First-principles data

Crystal, Theory, "Shortest interfacial I–Cu bond, adsorbate I to surface Cu [Å]", Intramolecular C–H bond length of the adsorbed species [Å], C–C bond distance in the adsorbate [Å], Intramolecular C–I bond length of the adsorbed species [Å]
CH3CH2I/Cu(111) adsorption system, rev-vdW-DF2, 2.76, 1.10, 1.50, 2.23